Calculations on trigonal WMoTe₂Se₂ (No. 156) with r²SCAN+rVV10 yield a calculated minimum vertical gap between the valence and conduction bands of 0.40 eV and a calculated fundamental gap including spin–orbit effects of 0.18 eV.